DFT results

PBEsol predicts that CaTi2Ir2 in I4/mmm (at 7.5 GPa) has a density of states within about 0.2 eV of the Fermi energy of 0.778 states/eV per atom. optB86b-vdW predicts that La2Au3Ga in Pmm2 has a density of states within about 0.2 eV of the Fermi energy of 0.667 states/eV per atom. HSEsol predicts that rhombohedral Mg$_{4}$Zn$_{2}$In in R$\bar{3}$m, no. 166 (on the lattice of Mg4Au2In) (remark: doubtful: the k-mesh, or the interpolation on it, may be too coarse) has a density of states within about 0.2 eV of the Fermi energy of 0.327 states/eV per atom. WC predicts that cubic NbTa$_{2}$Mo in Fm$\bar{3}$m, no. 225 has a density of states within about 0.2 eV of the Fermi energy of 1.107 states/eV per atom and an average v$_{F}$ of 5.880 10⁵ m/s.